Simulation summary

H3O⁺-mediated acidic hydrolysis of the Si-H bond of Si(SiH3)2(OH)-H in water (model of silicon), 3 additional explicit water molecules, 1 M etchant, direct pathway without adduct formation | ωB97M-V/C-PCM//B3LYP-D4 (remark: this method missed its lab check; probably too high, as the hydronium must stay beside the bond) | Gibbs energy barrier at 25 °C (largest rise from the reactants or any minimum reached first): 118.5 kJ/mol | log10 of the Eyring rate per bond in s⁻¹ (25 °C, 1 mol/L of etchant): -8.0
slab model of the orthorhombic Pca21 ZrO2 (010) surface (free-standing, 6 cation layers), polar axis [001], bare (2×1) slab, 2 Y on Zr sites and 1 oxygen vacancy per 54 Å², dopants in the topmost cation layer | r2SCAN+rVV10 (remark: this method missed its lab check; the doped film is only metastable with the dopants in the middle; includes a rearrangement of a face with the dopants in the middle) | segregation energy from the film's middle (negative if favorable): 0.117 eV per Y